With DFT (r2SCAN), we obtain for Li2CaTiO4 in I-42m, No. 121 an atomic volume of 11.1 Å³ per atom. Calculations on sulvanite copper niobium sulfide in P-43m, No. 215 with DFT (r2SCAN) yield a D_calc of 4.14 g/cm³, a ΔE vs. competing phases of -70 meV per atom and an energy of cohesion of 4.46 eV/atom. Calculations on Fe5CoB2 in I4/mcm, No. 140 with DFT (r2SCAN) yield a magnetization M of 1.78 Bohr magnetons per atom. With DFT (r2SCAN), we obtain for Ca3Rh8B6 in Fmmm a D_calc of 7.36 g/cm³, a ΔE vs. competing phases of -4 meV per atom, an energy of cohesion of 5.81 eV/atom and a density of states at the Fermi level of 0.27 per eV per atom.